Within r2SCAN meta-GGA, the (100) surface plane of iron iridium silicide (FeIrSi) [Pnma, orthorhombic] is found to have a workfunction of 4.3 eV.
Within r2SCAN meta-GGA, the (001) surface plane of ZrSn2 intermetallic [Fddd, orthorhombic] is found to have a workfunction of 4.2 eV.
The (120) surface plane of Fe4Ni5Al10 intermetallic [I4/m, tetragonal] was studied in r2SCAN meta-GGA, where its workfunction equals 4.7 eV.
The (11-22) surface plane of ScZrCoAl3 intermetallic [P-3m1, trigonal] was studied in r2SCAN meta-GGA, where its workfunction equals 4.0 eV.